Computed values

1. V5S8 in C2/m, No. 12, point defect Mo_V (site 2 of 3), 1 out of 10: r2SCAN (remark: doubtful: the cells may be in different spin or electronic states, so their differences needn't come from the stated change) per-atom volume change ΔV/V0 1.570 %
2. Li3N in P6/mmm, O substituting for N, 1 in 8: r2SCAN (remark: doubtful) per-atom volume change ΔV/V0 -0.721 %
3. Ca2PdIn in P4/mmm, No. 123, point defect Pb_In, 1 out of 8: r2SCAN per-atom volume change ΔV/V0 0.293 %
4. Pb4SnS4Se in C2, No. 5, point defect Sb_Sn, 1 out of 5: r2SCAN (remark: doubtful: the cells may differ in a second way, such as a distortion that only some of them made, so their differences needn't come from the stated change) per-atom volume change ΔV/V0 1.083 %
5. Tl2TcF6 in P-3m1, No. 164, point defect Cd_Tl, 1 out of 6: r2SCAN per-atom volume change ΔV/V0 1.423 %
6. cubic perovskite BaFeO3, point defect Cu_Fe, 1 out of 7: r2SCAN (remark: doubtful: two programs disagree under PBEsol) per-atom volume change ΔV/V0 1.580 %
7. MgV2O4 in I41/amd, Al substituting for V, 1 in 8: r2SCAN (remark: doubtful: the reference from which the result counts may be unsound) per-atom volume change ΔV/V0 -0.626 %
8. YCoGa in P31m, No. 157, point defect Hg_Ga, 1 out of 9: r2SCAN per-atom volume change ΔV/V0 1.321 %
9. Cu6GaO8 in I4/mmm, No. 139, point defect Co_Cu, 1 out of 12: r2SCAN (remark: doubtful: the cells may be in different spin or electronic states, so their differences needn't come from the stated change) per-atom volume change ΔV/V0 0.136 %
10. majindeite (Mg2Mo3O8), point defect La_Mo, 1 out of 6: r2SCAN (remark: doubtful: the reference from which the result counts may be unsound) per-atom volume change ΔV/V0 3.687 %
11. galena (PbS), point defect Sn_Pb, with 12.5% tin: HSE06 (remark: doubtful) per-atom volume change ΔV/V0 -0.917 %